First-principles data

ordered Hf0.75Zr0.25S0.5SeTe0.5, two-dimensional crystal | rev-vdW-DF2 | ΔE_mix vs. isostructural 2D Hf2SSe2Te and 2D Zr2SSe2Te -0.093 meV atom⁻¹